DFT results

At the DFT-r2SCAN level, Al₂SeSTe (Cc, no. 9) shows a formation energy per atom of -0.97 eV/atom.